Formula  System  Functional  Remark  Thermochemical reaction threshold ΔE(0 K) [eV]
the gas-phase dissociative electron attachment e⁻ + GeF4(NHMe2) → GeF3(NHMe2)⁻ (as loosely held pieces) + F  -  ωB97M-V//ωB97X-D3(BJ)  not checked against measurements  1.97
formation of the BI₂⁺/F⁻ ion pair in electron collisions with free BFI₂ molecules  -  PBE0-D3(BJ)//ωB97X-D3(BJ)  not checked against measurements  10.39
gas-phase DEA channel CO(OH)₂ + e⁻ → HOCO + OH⁻  parent molecule: carbonic acid  ωB97M-V//ωB97X-D3(BJ)  not checked against measurements  3.12
gas-phase dissociative ionization e⁻ + GaMeCl → GaMe⁺ + Cl + 2 e⁻  -  B2GP-PLYP-D3(BJ)//ωB97X-D3(BJ)  not checked against measurements  10.69
gas-phase dissociative ionization e⁻ + Ru(dmbd)(CO)2 → Ru(CO)2 + dmbd⁺ + 2 e⁻  dmbd: 2,3-dimethylbutadiene  PBE0-D3(BJ)//ωB97X-D3(BJ)  not checked against measurements  11.05
gas-phase dissociative ionization e⁻ + GeH2(OMe) → GeH(OMe)⁺ + H + 2 e⁻  -  B2GP-PLYP-D3(BJ)//ωB97X-D3(BJ)  not checked against measurements  10.39
the gas-phase ion-pair formation e⁻ + ZnH(NEt2) → ZnH⁻ + NEt2⁺ (rearranged) + e⁻  -  r²SCAN-D4//ωB97X-D3(BJ)  not checked against measurements  7.39
H-atom loss on electron ionization of gaseous WH₂Cl (products: WHCl⁺ + H + 2 e⁻)  -  ωB97M-V//ωB97X-D3(BJ)  not checked against measurements  11.16
gas-phase dissociative ionization e⁻ + AlCl2(OtBu) → AlCl(OtBu)⁺ (rearranged) + Cl + 2 e⁻  -  ωB97M-V//ωB97X-D3(BJ)  not checked against measurements  11.96
gas-phase dissociative electron attachment e⁻ + Hacnac → acnac⁻ + H  parent molecule: 4-methylamino-3-penten-2-one, acnac: the neutral radical of the 4-methylamino-3-penten-2-onato ligand  PBE0-D3(BJ)//ωB97X-D3(BJ)  not checked against measurements  1.79
CH₂ClCHCl + H⁺ + 2e⁻ channel in the electron ionization of gas-phase CH₂ClCH₂Cl  parent molecule: 1,2-dichloroethane  r²SCAN-D4//ωB97X-D3(BJ)  -  17.46
the gas-phase dissociative ionization e⁻ + SnH(OMe) → Sn(OMe)⁺ + H + 2 e⁻  -  PBE0-D3(BJ)//ωB97X-D3(BJ)  not checked against measurements  9.03
O-atom loss on electron ionization of gaseous SO₂F₂ (products: SOF₂⁺ + O + 2 e⁻)  -  ωB97M-V//ωB97X-D3(BJ)  not checked against measurements  16.26
the gas-phase ion-pair formation e⁻ + MoO2(Me-amd) → MoO2⁻ + Me-amd⁺ (rearranged) + e⁻  Me-amd: N,N'-dimethylacetamidinato  ωB97M-V//ωB97X-D3(BJ)  not checked against measurements  11.18
gas-phase dissociative electron attachment e⁻ + AlH(OSiMe3) → AlH⁻ + OSiMe3  -  r²SCAN-D4//ωB97X-D3(BJ)  not checked against measurements  4.00
O-atom loss on electron ionization of gaseous SO₂Cl₂ (products: SOCl₂⁺ + O + 2 e⁻)  -  ωB97M-V//ωB97X-D3(BJ)  not checked against measurements  14.68